Simulation summary

KAu3S2 in C2/m by PET-MAD-S 1.6+D3(BJ) (machine-learned potential) (remark: doubtful: it relaxed to a cell whose proportions differ from the given one's by over 8%) -> energy of formation -0.41 eV per atom
ordered ZnS0.5Se0.5 in P3m1 by PBEsol -> shear modulus (Hill average) 30.62 GPa, Young's modulus (Hill average) 80.33 GPa, elastic constant C11 113.7 GPa, elastic constant C12 53.36 GPa, elastic constant C13 42.46 GPa